Computed values

A Lu_Ca center in CaWO4 (C2/c) (1 out of 4) was studied in r²SCAN (remark: doubtful), where its lattice constant a equals 7.310 Å, its cell length b equals 11.18 Å, its unit cell dimension c equals 5.171 Å and its per-atom volume change ΔV/V0 equals -2.664 %.
A (001) slab of TaV2N (C2/m) (slab thickness = 5.6 Å) was studied in PBEsol+SOC, where its net magnetization equals 0.33 μ_B/atom.
Within v2-sregTM, zircon-type HoVO4 is found to have a largest atomic spin magnetic moment of 3.915 μB.
Within MS0, ScInGaAlO6 (R3) is found to have an enthalpy of formation of -2.59 eV/atom.
Within HSE06, MgZnIn2Si2N6 (P1) is found to have a calculated bandgap energy of 3.13 eV.
Within HSE06, a (001) film of Y2Pt6Al (about 12 Å thick (on the ordered crystal's own axes)) is found to have a work function φ of 4.60 eV.
Within PBEsol, Mg3La3Pt2Pd (P-62m) is found to have an enthalpy of formation of -0.79 eV/atom.
An Al_Be center in NaBeP (P-6m2) (12.5% Al-doped) was studied in TASK (remark: doubtful), where its total magnetic moment per cell equals 0.444 μB and its largest atomic spin magnetic moment equals 0.051 μB.
A film with its surfaces parallel to the (001) planes of TiPd2 (thickness ≈ 9 Å, Au substituted for the outermost Pd) was studied in optB88-vdW, where its electronic density of states near the Fermi level (within about 0.2 eV) equals 0.947 states/eV per atom.
Within r2SCAN+SOC, a (110) slab of Au6Ag2Ge (Cmmm) (slab thickness = 13.8 Å) is found to have a γ_surf of 0.91 J/m^2.
Within r²SCAN, a (10-10) slab of La3IrPd2Sn3 (P-62m) (slab thickness = 6.5 Å) is found to have a γ_surf of 1.11 J/m^2.
A Si_As center (site 1 of 5) in In7AlAs5Sb3 (Pm) (1 out of 10) was studied in HSE06, where its calculated energy gap between occupied and unoccupied states equals 0.000 eV.
Within r²SCAN, a (001) slab of V (Pm-3n) (slab thickness = 11.2 Å) is found to have a work function φ of 4.31 eV. In experiments on V (Im-3m), the work function is 4.3 eV (bulk).
Ba2Bi2S5 (C2/m) was studied in PBEsol, where its Debye temperature derived from elastic moduli equals 205.1 K.
Within HSE06, a Ga_Al^{0} center (site 2 of 3) in Ga2Al3N2P3 (P1) (30 atoms/cell) is found to have a calculated maximum bandgap in the neighbourhood of the Fermi energy of 0.754 eV and a calculated energy gap between occupied and unoccupied states of 0.754 eV.
MnBe3Se4 (P-43m) was studied in PBEsol (remark: not the ground state), where its enthalpy of formation equals -0.61 eV/atom.
Within r²SCAN, a Ge_Sn center in PbSnS2 (R3m) (1 out of 7) (remark: doubtful: it includes the strain energy of another functional's geometry) is found to have a substitution energy E_sub of 0.51 eV.
Within r²SCAN, a V_Cu^{0} center (next to 1 Au, 1 Cu and 6 Sn) in Au2Cu3InSn6 (Cm) (36-atom host supercell, chemical potentials taken from the elemental phases) is found to have a formation enthalpy of 0.25 eV.
Within PBEsol, TiSn3O8 (Immm) is found to have a calculated bandgap energy of 1.85 eV.
A (001) slab of MgZn2 (C2/c) (slab thickness = 4.8 Å) was studied in r²SCAN, where its electronic density of states near the Fermi level (within about 0.2 eV) equals 0.435 states/eV per atom.
Within OFR2, Sc2VC2 (C2/c) (remark: doubtful: it includes the strain energy of another functional's geometry) is found to have an enthalpy of formation of -0.68 eV/atom.
Within LDA, P substituting for S (site 1 of 2) in Sc4SiS3 (I4/mmm) (1 in 12) is found to have an electronic density of states near the Fermi level (within about 0.4 eV) of 0.356 states/eV per atom.
Within HSE06, a Sb_Pd^{0} center (site 2 of 5) in Pd14InSb (P4/mmm) (32-atom host supercell, chemical potentials taken from the elemental phases) (remark: doubtful: it includes the strain energy of another functional's geometry) is found to have a formation enthalpy of -2.27 eV.
Rb2AcOsO6 (Fm-3m) was studied in HSE06, where its electronic density of states near the Fermi level (within about 0.4 eV) equals 0.438 states/eV per atom.
A (101) slab of Ti3Ru2 (P4/mmm) (slab thickness = 6.0 Å) was studied in r2SCAN+rVV10, where its work function φ equals 3.90 eV.
Within BEEF-vdW, a Zr_Zn center in chalcopyrite ZnSnP2 (I-42d) (1 out of 10) is found to have a total magnetic moment per cell of 1.926 μB and a largest atomic spin magnetic moment of 0.745 μB.
CaAg2SnS4 (I-42m) was studied in PBEsol (remark: without LO-TO splitting), where its highest phonon wavenumber at q = 0 (without LO–TO splitting) equals 340 1/cm.
Within PBEsol, Hg3Se2Cl2 (I2_13) is found to have a lattice constant a of 9.091 Å. Experimentally, it has a = 9.06 Å (cubic).
Pb substituting for Sb in AmSb (R-3m) (1 in 14) was studied in LDA, where its electronic density of states near the Fermi level (within about 0.4 eV) equals 2.301 states/eV per atom, its total magnetic moment per cell equals 0.000 μB and its largest atomic spin magnetic moment equals 6.150 μB.
O substituting for F in Rb2NaTiF6 (Fm-3m) (1 in 24) was studied in r2SCAN+D3(BJ) (remark: doubtful: the cells may differ in a second way, such as a distortion that only some of them made, so their differences needn't come from the stated change), where its electronic density of states near the Fermi level (within about 0.4 eV) equals 0.133 states/eV per atom.
Within HSE06, a N_O center (site 6 of 12) in γ-CuMoO4 (1 out of 24) (remark: doubtful: it includes the strain energy of another functional's geometry) is found to have a substitution energy E_sub of 5.01 eV.
Ta2SnSe4 (Imm2) was studied in HSE06, where its electronic density of states near the Fermi level (within about 0.2 eV) equals 0.303 states/eV per atom.